Hf2PdAg3 (P4mm) / optPBE-vdW / average DOS within approximately ±0.4 eV of the Fermi level 0.444 states/eV per atom
dimagnesium silicate (Mg2SiO4) (Cmc21), Ru on the Si site, sublattice concentration 1/6 / PBEsol / substitution energy 5.57 eV
A15 Nb3Pt (Pm-3n), Hf substituting for Pt, 1 in 8 / r²SCAN / average DOS within approximately ±0.4 eV of the Fermi level 0.957 states/eV per atom
NiO2F (C2221), (110) surface, 7.9 Å film / r²SCAN (remark: doubtful: the reference from which the result counts may be unsound) / surface formation energy 0.16 J m-2